With HSE06 on r2SCAN geometries, we obtain for a Ga atom (with a share of the trapped electrons; neighbours O at 1.89, 1.90 and 1.90 Å; nearest metal In at 2.59 Å; 2.83 Å from the defect) at interstitial H (charge -1; as a hydroxyl; nearest metals Zn at 2.3 Å, Zn at 2.4 Å, Ga at 2.7 Å, Zn at 2.7 Å and Ga at 2.7 Å) in a-InGaZnO (In:Ga:Zn = 2:2:1) (remark: such values missed their lab check; a learned potential made the glass; the structure isn't a minimum in HSE06; metals trap two of the electrons, and in HSE06 such forms are almost never as stable as charge +1) a ⁷¹Ga NMR quadrupolar coupling parameter C_Q of -15.9 MHz and an EFG tensor asymmetry of 0.33.

Calculations on an In atom (bonded to 5 O; 3.18 Å from the defect) at an O vacancy (charge +2; the missing O was bonded to 3 In; nearest metals In at 2.2 Å, In at 2.4 Å, In at 2.6 Å, In at 3.2 Å and In at 3.6 Å) in amorphous In2O3 with DFT-r2SCAN (remark: not checked against measurements; a learned potential made the glass; without the cell's charged background, about 0.2 eV higher per unit of positive charge; with the core hole its sign may differ) yield an In 1s BE shift (initial state only) vs. mean In BE of the defect-free film of 0.33 eV and an initial-state ΔBE(In 1s) vs. the same atom without the defect of 0.05 eV.